{"compound": "tetragonal LaVNiP2", "space_group": "I-4m2", "system": "Sr on the La site, 1 out of 5", "method": "PBEsol", "substitution energy E_sub [eV]": 0.66}
{"compound": "rhombohedral Ti4C3Bi(11-20) surface", "space_group": "R-3m", "system": "4.7-Å-thick slab", "method": "HSE06", "workfunction [eV]": 3.86}
{"compound": "Fe8Co7Ni", "space_group": "I4/mmm", "method": "HSE06", "density of states N(E) averaged over approximately EF ± 0.4 eV [states/eV per atom]": 0.230, "spin polarization near the Fermi level [%]": -8.89, "maximum site-projected spin moment [μ_B]": 3.398}
{"compound": "Ni5Cu", "space_group": "P-6m2", "system": "(11-20) surface, 7.4 Å film", "method": "EAM (force field)", "surface formation energy [J/m2]": 3.25}
{"compound": "TiMn2S6", "space_group": "P-3m1", "system": "neutral Ti-on-Mn antisite, 36-atom cell", "method": "PBEsol+DMFT", "largest screened d-shell local moment in the paramagnetic phase [μ_B]": 3.162, "maximum equal-time d-shell moment [μ_B]": 3.396}
{"compound": "tetragonal Y2CuNi3Ge4", "space_group": "P-4m2", "system": "neutral Ge vacancy (site 2 of 3), 30 atoms per supercell", "method": "LDA", "density of states N(E) averaged over approximately EF ± 0.4 eV [states/eV per atom]": 0.530}
{"compound": "Ca3SiO", "space_group": "Imma", "method": "HSE06", "CBM effective mass [m₀]": 0.11}
{"compound": "CuGeAsSe", "space_group": "R3m", "method": "r2SCAN", "unit cell dimension a [Å]": 3.949, "c [Å]": 19.32, "ρ_calc [g cm⁻³]": 5.538, "average nearest-neighbor distance ⟨dNN⟩ [Å]": 2.366, "shortest interatomic distance [Å]": 2.361}
{"compound": "monoclinic TiRu2IrCo4", "space_group": "C2/m", "system": "neutral Ti vacancy, 32 atoms per supercell", "method": "r2SCAN", "mean outward displacement of first-shell atoms from the defect site [Å]": -0.063, "greatest distance moved by any host atom [Å]": 0.071}
{"compound": "trigonal InGaNAs(11-20) surface", "space_group": "P3m1", "system": "3.8-Å-thick slab", "method": "r2SCAN", "ionization energy [eV]": 5.54}
{"compound": "Y3TaO7", "space_group": "P-1", "system": "S substituting for O (site 4 of 7), 1 in 28", "method": "HSE06", "computed largest eigenvalue gap in the neighborhood of the Fermi level [eV]": 4.483, "computed energy gap between occupied and unoccupied states [eV]": 4.483}
{"compound": "tetragonal CrAg8(001) surface", "space_group": "I4/mmm", "system": "6.1-Å-thick slab", "method": "PBEsol", "surface formation energy [J/m2]": 1.20}
{"compound": "Ca5Ge3O11", "space_group": "P-1", "system": "Ga substituting for Ge (site 2 of 3), 1 in 6", "method": "PBEsol", "net spin magnetic moment per cell [μ_B]": 1, "maximum site-projected spin moment [μ_B]": 0.281}
{"compound": "Pd3AgS4", "space_group": "P42/m", "system": "Se substituting for S, 1 in 16", "method": "PBEsol", "substitution energy E_sub [eV]": 0.23}
{"compound": "Hf3S4Se2", "space_group": "P31m", "system": "sheet, 4 layers", "method": "r²SCAN+D3(BJ)", "remark": "doubtful", "ionization energy [eV]": 6.25}
{"compound": "tetragonal Mn3Si4", "space_group": "I4/mmm", "system": "In on the Si site (next to 8 Mn and 6 Si), 1 out of 20", "method": "r2SCAN", "remark": "doubtful: the cells may be in different spin or electronic states, so their differences needn't come from the stated change", "substitution energy E_sub [eV]": 1.93}
{"compound": "trigonal Ge3SeTe2(11-20) surface", "space_group": "P3m1", "system": "4.1-Å-thick slab", "method": "PET-MAD-S 1.6 (machine-learned potential)", "surface formation energy [J/m2]": 0.21}
{"compound": "rhombohedral Cs3SbTe3", "space_group": "R3m", "system": "Pb on the Sb site, 1 out of 4", "method": "r²SCAN+rVV10", "substitution energy E_sub [eV]": 0.46}
{"compound": "tetragonal K2HF", "space_group": "P4/mmm", "system": "Ba on the K site (next to 4 F and 2 H), 1 out of 16", "method": "mBEEF", "remark": "doubtful", "net spin magnetic moment per cell [μ_B]": 0.999}
{"compound": "hexagonal TeO3", "space_group": "P6322", "method": "r2SCAN", "unit cell dimension a [Å]": 4.769, "c [Å]": 4.450}
{"compound": "tetragonal TaNb2Mo13", "space_group": "P4/mmm", "method": "PBEsol", "vt (polycrystal) [km s⁻¹]": 3.409, "Debye temperature from elastic wave velocities [K]": 452.8}
{"compound": "KTlSe2", "space_group": "I4/mcm", "system": "(101) surface, 13.2 Å film", "method": "LDA", "remark": "doubtful: it includes the strain energy of another functional's geometry", "surface formation energy [J/m2]": 0.43}
{"compound": "rhombohedral InGa6P5As2", "space_group": "R3m", "system": "neutral Ga vacancy (site 3 of 6), 42 atoms per supercell", "method": "r²SCANh", "computed largest eigenvalue gap in the neighborhood of the Fermi level [eV]": 0.871, "computed energy gap between occupied and unoccupied states [eV]": 0.000}
{"compound": "monoclinic Au7In2Ga2", "space_group": "C2/m", "method": "r2SCAN", "remark": "doubtful: it relaxed to a cell whose proportions differ from the given one's by over 8%", "computed band gap [eV]": 0.00}
{"compound": "orthorhombic Ga6N3P2As", "space_group": "C222", "system": "Se on the P site, 1 out of 4", "method": "r2SCAN", "unit cell dimension a [Å]": 5.068, "length of lattice vector b [Å]": 14.93, "c [Å]": 5.049, "average nearest-neighbor distance at the 4-coordinate dopant site [Å]": 2.474, "volumetric strain based on volume per atom [%]": 2.138}
{"compound": "monoclinic Mg6ZnGa", "space_group": "C2/m", "system": "neutral Mg on the Zn site, 32 atoms per supercell", "method": "r²SCAN+SOC", "density of states N(E) averaged over approximately EF ± 0.4 eV [states/eV per atom]": 0.360}
{"compound": "WCr4Al", "space_group": "F-43m", "system": "neutral W vacancy, 24-atom cell", "method": "SCAN+rVV10", "density of states N(E) averaged over approximately EF ± 0.4 eV [states/eV per atom]": 0.736}
{"compound": "monoclinic Ba4SbBr5", "space_group": "C2/m", "method": "HSE06", "shortest interatomic distance [Å]": 3.193}
{"compound": "CdCN2", "space_group": "R-3m", "method": "DSH", "computed largest eigenvalue gap in the neighborhood of the Fermi level [eV]": 4.486, "computed energy gap between occupied and unoccupied states [eV]": 4.486}
{"compound": "monoclinic Ba2SrCaTe4", "space_group": "P2/m", "method": "PBEsol", "ΔEf [eV/atom]": -1.73}
{"compound": "tetragonal Sc2VInN", "space_group": "P4/mmm", "system": "neutral In vacancy, 30 atoms per supercell", "method": "r2SCAN", "mean outward displacement of first-shell atoms from the defect site [Å]": -0.049, "greatest distance moved by any host atom [Å]": 0.089}
{"compound": "tetragonal HfS(100) surface", "space_group": "I41md", "system": "11.8-Å-thick slab", "method": "PBEsol", "electron affinity (EA) [eV]": 4.20}